First-principles data

[PBEsol on r2SCAN geometries] hexagonal vanadium(III) nitride (space group P-6m2), Hf dissolved, rich limits set by the pure elements or spontaneous vacancies, ignoring other compounds (remark: the same calculation in r2SCAN missed its lab check; this route is in doubt): equilibrium activation energy Q for diffusion via V vacancies in the V-rich limit, measured from its lowest-energy site = 6.87 eV, activation energy for V-vacancy-mediated diffusion at equilibrium under N-rich conditions, referenced to the most stable site = 4.11 eV